La5Mg3N7 in P63/mmc, No. 194 | r2SCAN | formation energy from the elements -1.28 eV atom⁻¹
Sr5Ti2N6 in C2/c, No. 15 | HSE06 | net spin moment 0.00 μB per atom
Mg2SeS in P3m1, temperature: 300 | Boltzmann equation in PET-MAD, on a structure that the potential relaxed and DFT didn't | proportion of lattice thermal conductivity due to interband phonon tunnelling at 300 K (Boltzmann transport, machine-learned interatomic potential) 0.29 % | four-phonon scattering fraction for heat-carrying phonons at 300 K (BTE, MLIP) 11.4 % | phonon mean free path at which the normalized cumulative κL reaches 0.5 (BTE with an MLFF, T = 300 K) 73.8 nm | κph(300 K) along a from Boltzmann transport with a machine-learned force field 21.67 W/(m K) | bb component of the lattice thermal conductivity tensor at 300 K (BTE with MLIP force constants) 21.67 W/(m K) | lattice thermal conductivity along [001] at 300 K obtained by solving the BTE with MLIP force constants 15.53 W/(m K)
Ga13Sb8P5 in I-4, No. 82 | r2SCAN | B0 63 GPa
cerium monocarbide (CeC) in P63mc, No. 186, NM calculation | r2SCAN | atomic volume 20.4 Å³ per atom
Pb2HfTiO6 in P4mm, No. 99 | r2SCAN | shear modulus 52 GPa | Young's modulus 137 GPa
HfSnO4 in Pc | r2SCAN | atomic volume 11.7 Å³ per atom
CrMnSi4 in P2 | r2SCAN | formation energy from the elements -0.19 eV atom⁻¹
Re3Ru2OsB9 in P-62m, No. 189 | r2SCAN | formation energy from the elements -0.38 eV atom⁻¹
NaTi3W2Fe2Co3As6 in P3m1, (01-18) surface, no spin | r2SCAN (remark: may be polar) | E_surf 1.70 J/m²
BaFe2Ir2Sb12 in C2/m, No. 12, temperature: 300, grain: 50 | Boltzmann equation in PET-MAD, on a structure that the potential relaxed and DFT didn't | average lattice thermal conductivity at 300 K from the Boltzmann transport equation with a machine-learned potential 9.62 W/(m K) | MLIP-BTE lattice thermal conductivity κL in the best-conducting direction at 300 K 9.76 W/(m K) | phonon thermal conductivity κph in the direction where it is lowest, from the Boltzmann equation with an ML potential at 300 K 9.51 W/(m K) | lattice thermal conductivity anisotropy ratio κ_max/κ_min at 300 K (BTE, machine-learned potential) 1.03 | directionally averaged lattice thermal conductivity κL of the isotopically pure crystal at 300 K from the phonon BTE with an ML potential 9.68 W/(m K) | MLIP-BTE average phonon linewidth normalized by frequency at 300 K 0.52 %
(BF3)(PF3) in P213, No. 198, (311) surface plane | r2SCAN+rVV10 (remark: perhaps lowered by a distortion) | E_surf 0.04 J/m²
manganese(II) oxide (MnO) in I-4m2, No. 119 | r2SCAN | formation energy from the elements -1.92 eV atom⁻¹; vs experiment: MnO (manganosite, Fm-3m): formation enthalpy -92 kcal/mol (298 K)
TiSe5 in Fmm2, No. 42 | r2SCAN+D4 | net spin moment 0.00 μB per atom
2H-tungsten diselenide | HSE06 with spin-orbit coupling where it matters, over all directions | electron effective mass m* 0.49 m_0
Cs3LiMgSe2I2 in I-4m2, No. 119 | r2SCAN+rVV10 | net spin moment 0.00 μB per atom
YTh2Sn2S3 in I4/mmm, No. 139 | r2SCAN+rVV10 | atomic volume 23.8 Å³ per atom
(11-20) Rb2Na2Sn2Sb2BrCl surface in R3m, No. 160 | r2SCAN | E_surf 0.38 J/m²
BeSiP2 in P-4m2, No. 115 | r2SCAN | static dielectric constant ε0 9.8
ScHfIrPtSb2 in R3m, No. 160 | r2SCAN+rVV10 | net spin moment 0.00 μB per atom
WRh2 in Cmcm | r2SCAN, from the Fermi surface | ⟨ħω_p⟩ 4.73 eV
Sc3Au3Sb4 in I-43d, No. 220 | r2SCAN | shear modulus 35 GPa | Young's modulus 93 GPa
Ca2HfZrS6 in P21/c, No. 14 | r2SCAN | B0 76 GPa
MoIr in P-6m2, (0001) surface | r2SCAN | E_surf 2.58 J/m²
Os4AlSi3 in Im-3m | PBEsol | formation energy from the elements -0.42 eV atom⁻¹
Tc9Ni in P21/m | r2SCAN | net spin moment 0.00 μB per atom
N2S4O2 in P-1, No. 2 | full matrix elements in PBEsol, on HSE06's bands | full-matrix-element hole mobility 1 cm² V⁻¹ s⁻¹
Na4Li2Fe3(PO4)4 in P-1 | r2SCAN+U | shear modulus 42 GPa | Young's modulus 107 GPa
ScTi4Ni4CuGe5 in Imm2, No. 44, temperature: 300 | Boltzmann equation in r2SCAN | average lattice thermal conductivity at 300 K (r2SCAN) 15.0 W/(m K) | smallest principal value of the lattice thermal conductivity tensor at 300 K from the Boltzmann transport equation with r²SCAN 10.99 W/(m K) | lattice thermal conductivity anisotropy ratio κ_max/κ_min at 300 K (BTE, r2SCAN) 1.56 | r2SCAN BTE mode-averaged phonon linewidth normalized by frequency at 300 K 0.37 % | ratio of coherence conductivity κc to total lattice thermal conductivity κL at 300 K (BTE with the r2SCAN functional) 1.50 %
vaterite calcium carbonate (C2 model), (30-1) surface plane | r2SCAN | E_vac − E_VBM 6.18 eV
Sc15Os5C19 in P-1, No. 2 | r2SCAN+rVV10 | transport spin polarisation Pt (negative for minority spin) 0.00 % | root-mean-square Fermi speed ⟨v_F²⟩^(1/2) 2.68 10⁵ m/s | smallest principal plasma frequency 0.79 eV | ρ × λ 37.8 10⁻¹⁶ Ω m² | best-axis resistivity scaling figure of merit ρ0 × λ 15.1 10⁻¹⁶ Ω m² | ρ0λ along the worst transport axis 185.4 10⁻¹⁶ Ω m²
CsMnH3 in P63/mmc, No. 194 | r2SCAN | net spin moment 0.00 μB per atom